[transition-state theory on r²SCAN+rVV10] bare W(110), reaction [C4H9S]* + HfCp2Cl2 → Cl* + [C4H9S]Hf(C5H5)2Cl (HfCp2Cl2 = dichlorobis(cyclopentadienyl)hafnium) at a full inhibitor layer of butanethiol (bound by BuSH → C4H9S* + ½ H2; 6.1 per nm²), 1.48 nm² cell, gas at 10 Pa (remark: not checked against measurements; an inhibitor lifts off the surface, over an unknown barrier; from a constrained structure, not a true saddle; the final products' energy is unknown; with estimated vibrations): log10 of the net rate per site in s⁻¹ at 150 °C, for this reaction in the absence of competing ones = -69.1, log10 of the net rate per site in s⁻¹ at 250 °C, for this reaction in the absence of competing ones = -56.3, log10 of the net rate per site in s⁻¹ at 350 °C, for this reaction in the absence of competing ones = -47.5
[transition-state theory on r²SCAN+rVV10] a-Al₂O₃ (F coverage: 7.2 nm⁻²), reaction HfCl4 → HfCl3* + Cl* at a full inhibitor layer of aniline (bound by aniline → aniline*; 0.9 per nm²), supercell area 1.11 nm², p_gas = 10 Pa (remark: not checked against measurements; in the adsorbed product the ligand only bridges to the surface; one patch of a glass that a learned potential made; the product can fall back, so it assumes a further step that takes 1 s; the slab has a lower form; with estimated vibrations): log10 of the net rate per site in s⁻¹ at 150 °C, for this reaction in the absence of competing ones = -0.7, log10 of the net rate per site in s⁻¹ at 250 °C, for this reaction in the absence of competing ones = -1.4, log10 of the net rate per site in s⁻¹ at 350 °C, for this reaction in the absence of competing ones = -3.4
[transition-state theory on optB88-vdW//r²SCAN+rVV10] bare Ru(101̄0) surface, reaction Ru(EtCp)2 → Ru(EtCp)* + EtCp* (Ru(EtCp)2 = bis(ethylcyclopentadienyl)ruthenium), supercell area 0.92 nm², p_gas = 10 Pa (remark: r2SCAN+rVV10 missed its lab check on sticking probabilities; a higher saddle may lie on the way; crowded by its periodic images; its electronic state is in doubt; r2SCAN+rVV10's magnetism here may be an artefact; the adsorbed molecule has a nearly broken bond; the product can fall back, so it assumes a further step that takes 1 s; the saddle may be that of another motion; with estimated vibrations): log10 of the net rate per site in s⁻¹ at 150 °C, for this reaction in the absence of competing ones = 2.1, log10 of the net rate per site in s⁻¹ at 250 °C, for this reaction in the absence of competing ones = 1.7, log10 of the net rate per site in s⁻¹ at 350 °C, for this reaction in the absence of competing ones = 1.5, log10 of the net rate per site in s⁻¹ at 450 °C, for this reaction in the absence of competing ones = 1.3
[transition-state theory on HSE06-D3(BJ)//r²SCAN+rVV10] a-HfO₂ (6.7 OH/nm²), reaction [C4H9S]* + HfCpCl3 → Cl* + [C4H9S]Hf(C5H5)Cl2 (HfCpCl3 = trichloro(cyclopentadienyl)hafnium) at a full inhibitor layer of butanethiol (bound by BuSH + OH* → C4H9S* + H2O; 3.3 per nm²), supercell area 1.19 nm², p_gas = 10 Pa (remark: not checked against measurements; from a constrained structure, not a true saddle; in the adsorbed product the ligand only bridges to the surface; one patch of a glass that a learned potential made; the constraint may raise the top; the products lie above the transition state; with estimated vibrations): log10 of the net rate per site in s⁻¹ at 150 °C, for this reaction in the absence of competing ones = -1.6, log10 of the net rate per site in s⁻¹ at 250 °C, for this reaction in the absence of competing ones = 0.9, log10 of the net rate per site in s⁻¹ at 350 °C, for this reaction in the absence of competing ones = 0.7
[transition-state theory on r²SCAN+rVV10] pristine TiN(100), reaction GaCl3 → GaCl2* + Cl* at a full inhibitor layer of aniline (bound by aniline → C6H6N* + ½ H2; 4.5 per nm²), supercell area 1.78 nm², p_gas = 10 Pa (remark: not checked against measurements; from a constrained structure, not a true saddle; its electronic state is in doubt; other bonds change too; the product can fall back, so it assumes a further step that takes 1 s; the top may be a constrained point on the way into the layer; with estimated vibrations): log10 of the net rate per site in s⁻¹ at 150 °C, for this reaction in the absence of competing ones = -9.0, log10 of the net rate per site in s⁻¹ at 250 °C, for this reaction in the absence of competing ones = -9.6, log10 of the net rate per site in s⁻¹ at 350 °C, for this reaction in the absence of competing ones = -10.1
[transition-state theory on optB88-vdW//r²SCAN+rVV10] bare Cu(111) surface, reaction [C8H17O3P]H* + HfCl4 → [C8H17O3P]HfCl3* + HCl at a full inhibitor layer of octylphosphonic acid (bound by OctPO3H2 → PC8H18O3* + ½ H2; 5.4 per nm²), less one molecule per cell,, supercell area 1.48 nm², p_gas = 10 Pa (remark: not checked against measurements; from a constrained structure, not a true saddle; the reference layer relaxed to a lower form; the separated products may be too high; the top may be a constrained point on the way into the layer; with estimated vibrations): log10 of the net rate per site in s⁻¹ at 150 °C, for this reaction in the absence of competing ones = -11.2, log10 of the net rate per site in s⁻¹ at 250 °C, for this reaction in the absence of competing ones = -8.7, log10 of the net rate per site in s⁻¹ at 350 °C, for this reaction in the absence of competing ones = -7.1
[transition-state theory on ωB97M-V//r²SCAN+rVV10] dried amorphous SiO2, with strained, exposed Si and 1.4 free OH per nm², reaction Ru(EtCp)2 → RuC14H17* + H* (Ru(EtCp)2 = bis(ethylcyclopentadienyl)ruthenium) at a full inhibitor layer of aniline (bound by aniline → C6H6N* + H*; 1.4 per nm²), 1.45 nm² cell, gas at 10 Pa (remark: not checked against measurements; one patch of a glass that a learned potential made; the product can fall back, so it assumes a further step that takes 1 s; the slab has a lower form; with estimated vibrations): log10 of the net rate per site in s⁻¹ at 150 °C, for this reaction in the absence of competing ones = -23.1, log10 of the net rate per site in s⁻¹ at 250 °C, for this reaction in the absence of competing ones = -20.1, log10 of the net rate per site in s⁻¹ at 350 °C, for this reaction in the absence of competing ones = -19.5
[transition-state theory on r²SCAN+rVV10] β-Si₃N₄(0001) with a mixed termination of Si-H at 6.0 nm⁻² and NH at 6.0 nm⁻², reaction Si-H* + HfCp(NMe2)3 → Si-Hf(C5H5)(NMe2)2* + HNMe2 (HfCp(NMe2)3 = (cyclopentadienyl)tris(dimethylamido)hafnium), supercell area 1.50 nm², p_gas = 10 Pa (remark: this method missed its lab check on sticking probabilities; a lower path may exist; with estimated vibrations): log10 of the net rate per site in s⁻¹ at 150 °C, for this reaction in the absence of competing ones = -22.0, log10 of the net rate per site in s⁻¹ at 250 °C, for this reaction in the absence of competing ones = -18.8, log10 of the net rate per site in s⁻¹ at 350 °C, for this reaction in the absence of competing ones = -16.7, log10 of the net rate per site in s⁻¹ at 450 °C, for this reaction in the absence of competing ones = -15.1